Calculated properties

With r²SCAN, we obtain for Nb migration by the vacancy mechanism in RuAl (Pm-3m) (on Al's site, paired with a vacancy of Al) a Bader charge on Nb at the saddle point of 1.29 e, a magnetic moment of Nb at the transition state of 0 μ_B, a transition-state relaxation volume of 4.5 Å3 and a minimum Nb-Ru distance at the transition state of 2.39 Å.
With r2SCAN+rVV10 on rev-vdW-DF2 geometries, we obtain for an ordered monolayer of the carboxylic acid C11H5F17O2 (R-COOH → RCOO* + ½ H2, R = 1H,1H,2H,2H-perfluorodecyl) on Re(0001) (clean surface) (grafting density 3.81 molecules/nm², 1 per simulation cell) (remark: this kind of calculation missed its lab check; such changes were mostly too negative) a work function shift ΔΦ on coating of 0.20 eV.
With RPBE on r2SCAN geometries, we obtain for Ga dissolved in Ta2N (P-31m) (Δμ_i ≤ 0 and vacancy E_f ≥ 0 as the only bounds on the rich limits, no limits from other compounds) (remark: not checked against measurements) an activation energy for interstitial diffusion at equilibrium under Ta-rich conditions, referenced to the most stable site of 4.74 eV and an activation energy for interstitial diffusion at equilibrium under N-rich conditions, referenced to the most stable site of 5.91 eV.
Calculations on an individual Zr atom on the (100) surface of Al with r2SCAN+rVV10 (remark: this method missed its lab check on metal adatoms) yield an atomic adsorption energy with respect to the isolated atom (negative means binding) of -4.475 eV.
With r2SCAN molecular dynamics, we obtain for the recoil ejection of MgCl from the surface of initially bare MgO(100), with O replaced by 2 Cl at 0.7 per nm² (outward-normal kick to the whole MgCl group incl. shared ligands, 4 Mg-O and 3 Cl-Mg bonds to the surface, Mg 2.45 Å below the highest atom, 1.41 nm² cell, 0 K, one trajectory, 15.18 eV recoil) an increase in potential energy at t = 68.51 fs of 9.11 eV, an increase in potential energy at t = 85.85 fs of 10.42 eV, an increase in potential energy at t = 106.07 fs of 11.48 eV and an increase in potential energy at t = 135.38 fs of 11.44 eV.
With DD-RSH-CAM, we obtain for a P substitutional on O in normal spinel Al2MgO4 (remark: this method missed its lab check on levels) a free-to-bound emission linewidth at 300 K (hole capture in charge state -1) of 0.80 eV.
With HSE06, we obtain for a C substitutional on O complexed with a Sr substitutional on Hf in baddeleyite-type HfO2 (most stable geometry for each charge state) (remark: not checked against measurements) a minimum eigenvalue of the elastic dipole tensor P(q = -2), electron chemical potential at the VBM (positive for a defect that expands the host) of 20.4 eV, an intermediate principal value of the elastic dipole tensor (positive = expansive) for charge state -2, Fermi level at the VBM of 23.0 eV and a largest eigenvalue of the defect force-dipole tensor at charge -2, with the Fermi level at the valence band edge (positive when the defect expands the lattice) of 32.8 eV.
Calculations on an added N atom (bonded to 3 Hf at 2.01 to 2.21 Å and 1 Ti at 2.37 Å; 2.4 Å into the amorphous HfO2 from the electrode's outer plane) at N on O's site (2.4 Å into the amorphous HfO2 from the electrode's outer plane) in a stack of a-HfO2 between two TiN(001) contacts with PBEsol ΔSCF on r2SCAN geometries (remark: atoms' shifts narrowly missed their lab check; one small model of the interface; the stack has a lower, rebuilt form; includes a wider rearrangement of the stack) yield a N 1s BE (vs. E_F, calibrated to one measured line) of 396.66 eV, a N 1s core-level shift (CLS) referenced to the mean binding energy within the electrode in the absence of the defect of -0.70 eV, an initial-state N 1s CLS vs. the mean electrode-interior line without the defect of -1.07 eV and a N 1s final-state shift vs. the mean peak position in the electrode interior in the absence of the defect of 0.37 eV.
Calculations on the recoil ejection of GeO from the surface of p(2×2)-reconstructed Ge(100) slab (initially adsorbate-free, tilted dimers) with O added at a surface density of 0.8 nm⁻² (kick along the outward normal to the group GeO as a whole with ligands that it shared with its neighbours, which has 2 Ge-Ge and 1 O-Ge bonds to the surface and whose Ge lies 0.07 Å below the highest atom, 1.28 nm² cell at 0 K) with r²SCAN (remark: this method missed its lab check on differences between elements' cohesive energies) yield a frozen-geometry removal energy E_rem of neutral GeO of 4.45 eV.
With PBEsol on r2SCAN geometries, we obtain for a Ti substitutional on Nb in NbB2 (P6/mmm) (remark: not checked against measurements) a solution energy of Ti relative to bulk Ti and bulk Nb of -1.15 eV.
With r²SCAN, we obtain for an O vacancy near the a-Al2O3/c-In2O3(001) (bixbyite) interface (0.1 Å into the bixbyite In2O3 from interface 2, at a site bonded to 1 Al + 2 In, Fermi level at the VBM of bixbyite In2O3, against O2 molecules) (remark: one site in one model; not checked against measurements) a formation energy of the +2 charge state of 0.38 eV, a formation energy of the +1 charge state of 2.58 eV and a formation energy of the 0 charge state of 4.52 eV.
Calculations on a neutral As atom on Si's site in clean Si(001)-2×1, strained by −1.5% in its plane (2.29 nm² cell) with r2SCAN+rVV10 (remark: a carrier lies partly on the slab's underside; its k-points omit Γ, so the gap may be too wide) yield a highest occupied level of the slab (with As in the fourth atomic layer (between the dimer rows), relative to vacuum) of -4.84 eV, a lowest unoccupied level of the slab (with As in the fourth atomic layer (between the dimer rows), relative to vacuum) of -4.68 eV, a highest occupied level of the slab (with As in the fourth atomic layer (under a dimer row), relative to vacuum) of -4.86 eV and a lowest unoccupied level of the slab (with As in the fourth atomic layer (under a dimer row), relative to vacuum) of -4.67 eV.
Calculations on a Zn substitutional on In complexed with a H interstitial in c-In2O3 (most stable geometry for each charge state) with HSEsol (remark: not checked against measurements) yield a relaxation volume of the defect with charge 0 of -1.7 Å3, a biaxial strain coefficient of the defect formation energy ((001) plane, tensile positive), lowest value over all orientations, charge state 0 of -12 meV/%, a biaxial strain coefficient of the defect formation energy ((001) plane, tensile positive), highest value over all orientations, charge state 0 of 77 meV/%, a strain derivative of the defect formation energy for uniaxial stress along [110] (tensile strain positive), charge state 0, minimum over defect orientations of -13 meV/% and a rate of change of the formation energy with uniaxial-stress tensile strain along [110], q = 0, highest value over orientations of 40 meV/%.
Calculations on a Zn atom (bonded to 5 O at 1.97 to 2.35 Å) in a-InZnO (In:Zn = 1:2) (quenched structure 3, no defects) with LAK on r2SCAN geometries (remark: such values missed their lab check; a learned potential made the glass) yield a C_Q (e²qQ/h) of ⁶⁷Zn of 25.6 MHz.
Calculations on an O atom (neighbours In at 2.02 Å (which has 5 O), In at 2.08 Å (5 O), In at 2.17 Å (6 O), In at 2.58 Å (6 O)) in amorphous In-Ga-Zn-O (In:Ga:Zn = 5:1:6) (quenched, defect-free, sample ID 6, 1 eV broadening applied, energy calibrant: measured ZnO peak) with LAK with a full core hole on r2SCAN geometries (remark: not checked against measurements; a learned potential made the glass) yield an O K-edge absorption intensity at the top of peak 1 of 2 (as a cross section) of 0.80 Mb and an oxygen K-edge photoabsorption cross section at peak 2 of 2 of 0.79 Mb.
With LAK + Landauer transport, we obtain for Al at the Σ7 (321)[-111] symmetric tilt grain boundary in fcc Ir (substituting for Ir, 1.21 solute atoms per nm²) (remark: the same calculation in r2SCAN missed its lab check on pure metals' clean boundaries; may not be converged) a change in specific resistance relative to the clean grain boundary of 0.019 fΩ m², a resistance-area product of 0.835 fΩ m², an average reflection probability R of 62.2 % and a Landauer conductance per unit cross-sectional area of 0.7448 ×10¹⁵ S/m².
With HSE06-D3//r2SCAN+rVV10, we obtain for SiMe3(NMe2) adsorbed on bare amorphous Al2O3 (intact molecule, surface coverage 0.90 nm^-2) (remark: not checked against measurements; one small patch, and a learned potential made the glass; at best metastable, as a reacted form is lower in r2SCAN+rVV10) a binding energy to the surface (negative if bound) of -1.98 eV.
Calculations on Si/Ti-terminated Ti5Si3(0001) with adsorbed CCHCHCC with RPBE//rev-vdW-DF2 (remark: the same calculation in rev-vdW-DF2 missed its lab check) yield an energy of formation from CH4(g) and H2(g) of 6.99 eV.
Calculations on defect complex of N_O and F near the interface of amorphous Al2O3 on amorphous InGaZnO4 (6.5 Å deep in a-InGaZnO4, measured from interface 1) with HISS (remark: one site in one model; the glass itself may hold the carrier; includes a wider rearrangement of the stack; the same calculation in HSE06 missed its lab check) yield a +2/+1 CTL referenced to the VBM of amorphous InGaZnO4 of 2.89 eV.
With LDA, we obtain for SrTiO3 in the perovskite structure with 1 Na and 1 Ta substituting for Sr and Ti, respectively, per 8 f.u. (monoclinic Cm, one special quasirandom structure, stress-free, pseudocubic axes a ≤ b ≤ c) (remark: not checked against measurements; its symmetry isn't settled) a unit-cell dimension a of 3.850 Å, a cell parameter along the b axis of 3.867 Å, a lattice constant c of 3.867 Å, a cell volume per formula unit of 57.57 Å3, an average bond angle at the anions bridging octahedra of 168.8 ° and a largest absolute difference between a cell angle and 90° of 0.1 °.
With G0W0@ωB97X-D3(BJ)//ωB97X-D3(BJ), we obtain for gaseous NiCl2(C2H4) (name: dichloro(ethylene)nickel) (remark: not checked against measurements) a binding energy of occupied level 25 counted down from the HOMO, degenerate levels counted once of 16.3 eV, a binding energy of occupied level 26 counted down from the HOMO, degenerate levels counted once of 17.9 eV, a binding energy of occupied level 27 counted down from the HOMO, degenerate levels counted once of 21.1 eV, a binding energy of occupied level 28 counted down from the HOMO, degenerate levels counted once of 21.1 eV, a binding energy of occupied level 29 counted down from the HOMO, degenerate levels counted once of 24.0 eV and a binding energy of occupied level 30 counted down from the HOMO, degenerate levels counted once of 24.2 eV.
Calculations on an O atom (bonded to 1 In, 2 Ga and 1 Zn; 2.70 Å from the defect) at an O vacancy (charge 0; the missing O was bonded to 1 In and 2 Ga; nearest metals Ga at 1.6 Å, Ga at 1.8 Å, In at 2.5 Å, Ga at 3.0 Å and Zn at 3.2 Å) in amorphous In-Ga-Zn-O (In:Ga:Zn = 1:3:2) with HSE06 on r2SCAN geometries (remark: such values missed their lab check; a learned potential made the glass) yield an oxygen-17 quadrupolar coupling C_Q of -2.92 MHz.
Calculations on O_i point defect near the interface of a-Al2O3 on a-InGa3Zn2O8 (d = 6.9 Å from interface 2 into a-InGa3Zn2O8, bonding: 2 O (q = +2), 1 Ga + 2 In (q = -2), E_F = VBM of a-InGa3Zn2O8, reference: molecular O2) with HISS (remark: one site in one model; not checked against measurements) yield a formation energy of the +2 charge state of -2.49 eV, a formation energy of the +1 charge state of -0.87 eV and a formation energy of the 0 charge state of 1.07 eV.
With r2SCAN on r2SCAN+rVV10 geometries, we obtain for a free-standing (-111) film of 6 cation layers cut from monoclinic (P21/c) HfO2 (2×1 cell, bare, doped with 2 Y for Hf and 1 O vacancy per 87 Å² cell, dopants in the second cation layer) (remark: not checked against measurements; includes a move of the O vacancy to the surface) an energy of solution of cubic bixbyite Y2O3 with formation of monoclinic HfO2 of 0.578 eV per Y and a doping-induced shift of the dopant-side vacuum level relative to the far-side vacuum level of -0.34 eV.
Calculations on Mo(C6H6)(CO)3* → Mo(cyclo[CCHCHCHCHCH])(CO)3* + H* on Mo(110) with 9.1 NH per nm² adsorbed beforehand (slab cell with a surface area of 1.75 nm²) with harmonic transition-state theory on rev-vdW-DF2 (remark: this method missed its lab check on clean surfaces' barriers; the layer rearranges into a lower form than its reference; the barrier may be too high, as the path starts above the reactants' lowest state; counts from the reactant's rearranged layer; the top may be too high, as its layer is in a higher form than the reactant's; may be too fast, as any rise to the separated fragments isn't counted) yield a log10(k_1/s⁻¹), forward step, T = 200 °C of -1.3, a log10(k_1/s⁻¹), forward step, T = 300 °C of 1.3 and a log10(k_1/s⁻¹), forward step, T = 400 °C of 3.2.
With r²SCAN, we obtain for an O atom (bonded to 2 In and 2 Zn; 2.90 Å from the defect) at an O vacancy (charge 0; the missing O was bonded to 2 In and 2 Zn; nearest metals Zn at 1.5 Å, In at 1.9 Å, In at 2.3 Å, Zn at 2.3 Å and Zn at 3.5 Å) in amorphous In-Ga-Zn-O (In:Ga:Zn = 3:1:1) (remark: such values missed their lab check; a learned potential made the glass; it may ionize in a larger cell) an oxygen-17 quadrupolar coupling C_Q of 1.43 MHz and a quadrupole asymmetry parameter η of 0.76.
Calculations on a surface Ta atom (bonded to 5 O, and to O of the adsorbate; 1.9 Å below the adsorbate-free surface's top heavy atom) beside intact adsorbed MoO2Cl2 on amorphous Ta2O5 with 4.7 OH groups/nm² (θ = 0.79 nm⁻²) with HSE06 ΔSCF on r2SCAN+rVV10 geometries (remark: its lab check passed, but had no case like this; one small patch, and a learned potential made the glass; the surface is metastable, as it has a lower form; less sure for a transition metal in a compound) yield an E_B(Ta 4f7/2) − E_B(substrate Ta 4f7/2) of -0.04 eV.
With LDA on r2SCAN+rVV10 geometries, we obtain for a free-standing HfO2 slab (parent phase: antipolar orthorhombic Pbca, orientation: (001), cation layers: 6) (hkl for a 10.0 × 5.2 × 5.0 Å cell, bare, 2 × (Hf → La) and 1 V_O per 52 Å² cell, dopants mid-slab) (remark: not checked against measurements) an energy to incorporate lanthanum from hexagonal La2O3 while expelling monoclinic HfO2 of 0.509 eV per La and a vacuum-level step change abs(ΔE_vac(doped) − ΔE_vac(undoped)) of 0.08 eV.
With optB86b-vdW on r2SCAN geometries, we obtain for Rh migration by the vacancy mechanism in RhSi (Pnma) (self-diffusion, axes b < a < c, rich limits set by the pure elements or spontaneous vacancies, ignoring other compounds) (remark: the same calculation in r2SCAN missed its lab check; diffusion in real samples may be far faster) an activation energy of diffusion with equilibrium vacancies, Rh-rich of 5.40 eV and an activation energy of diffusion with equilibrium vacancies, Si-rich of 3.83 eV.
With r²SCAN, we obtain for Br on O's site in ZnInGaO4 (R3m) (ordered model, (1 Ga + 3 Zn)-coordinated O site, charge +1) a bromine–zinc distance for the 3 closest zinc neighbors of 2.45 Å, a Br–Zn stretching force constant for the 3 nearest Zn neighbors of 3.8 eV/Å², a d_NN(Br–Ga) of 2.56 Å and a radial force constant of the shortest Br–Ga pair of 2.3 eV/Å².
With optB86b-vdW on r2SCAN geometries, we obtain for vacancy-mediated migration of Hf in AlOs (Pm-3m) (occupying the Al lattice site, associated with a missing Al atom) (remark: not checked against measurements; in the lowest pair an atom of Os has filled the Al vacancy and left its own site empty) a solute–vacancy binding energy (positive = attractive) of 0.16 eV.
With r²SCAN, we obtain for Zn-Sn co-doped wurtzite AlN with 12.5% Zn and 12.5% Sn on the cation sites (σ = 0, Al36Zn6Sn6N48 SQS (one configuration), lowest path found for P reversal of 48 f.u., no constraint on the path) (remark: not checked against measurements) a polarisation switching barrier of 83.9 meV per formula unit.